When PdSe2F (space group C2221) (+1% uniaxial strain along [100]) is calculated with PBEsol+DMFT, the max. long-lived d moment (PM state) is 0.146 μ_B, the largest equal-time local magnetic moment of any d shell is 1.004 μ_B and the ratio of the quasiparticle effective mass to the band mass is 1.180. When Co4AlIn2Ge (space group Pmmm) (+4.5% biaxial strain in the (001) plane) is calculated with PBEsol+DMFT, the max. long-lived d moment (PM state) is 0.427 μ_B, the largest equal-time local magnetic moment of any d shell is 1.425 μ_B and the ratio of the quasiparticle effective mass to the band mass is 1.789. We ran PBEsol+DMFT on CuO (space group P42/mmc) (-1.6% uniaxial strain along [100]) and found that its max. long-lived d moment (PM state) is 0.836 μ_B and its largest equal-time local magnetic moment of any d shell is 0.940 μ_B. When Ti4RuPd (space group P4/mmm) is calculated with PBEsol+DMFT, the max. long-lived d moment (PM state) is 0.132 μ_B, the largest equal-time local magnetic moment of any d shell is 1.669 μ_B and the ratio of the quasiparticle effective mass to the band mass is 1.164. When NbMo2Si6 (space group C222) is calculated with PBEsol+DMFT, the max. long-lived d moment (PM state) is 0.091 μ_B, the largest equal-time local magnetic moment of any d shell is 1.700 μ_B and the ratio of the quasiparticle effective mass to the band mass is 1.082. We ran PBEsol+DMFT on NbHf3C4 (space group Pmmm) and found that its max. long-lived d moment (PM state) is 0.000 μ_B, its largest equal-time local magnetic moment of any d shell is 1.640 μ_B and its ratio of the quasiparticle effective mass to the band mass is 1.019. We ran PBEsol+DMFT on MgTiSe3 (space group R-3) and found that its max. long-lived d moment (PM state) is 0.016 μ_B and its largest equal-time local magnetic moment of any d shell is 1.440 μ_B. When Cs2RuCl6 (space group Fm-3m) is calculated with PBEsol+DMFT, the max. long-lived d moment (PM state) is 1.757 μ_B and the largest equal-time local magnetic moment of any d shell is 2.135 μ_B. We ran PBEsol+DMFT on Ti4BN3 (space group Pm-3m) and found that its max. long-lived d moment (PM state) is 0.110 μ_B, its largest equal-time local magnetic moment of any d shell is 1.443 μ_B and its ratio of the quasiparticle effective mass to the band mass is 1.155. We ran PBEsol+DMFT on α-AuTi3 and found that its max. long-lived d moment (PM state) is 0.337 μ_B, its largest equal-time local magnetic moment of any d shell is 1.699 μ_B and its ratio of the quasiparticle effective mass to the band mass is 1.326. When Ta2Mo3W (space group Cmmm) is calculated with PBEsol+DMFT, the max. long-lived d moment (PM state) is 0.047 μ_B, the largest equal-time local magnetic moment of any d shell is 1.726 μ_B and the ratio of the quasiparticle effective mass to the band mass is 1.057. We ran PBEsol+DMFT on HfMo2O (space group Cmmm) and found that its max. long-lived d moment (PM state) is 0.122 μ_B, its largest equal-time local magnetic moment of any d shell is 1.729 μ_B and its ratio of the quasiparticle effective mass to the band mass is 1.111.